r2SCAN+rVV10 predicts that cubic Fe (110)/tetragonal CdSnAs2 (110) (remark: this method failed a lab check: work of separation) has an interfacial work of separation of 2.29 J m-2.

r2SCAN+rVV10 gives AgMg(110) on HfO2(210) (polar orthorhombic hafnia structure) an equilibrium interfacial distance d0 of 1.71 Å.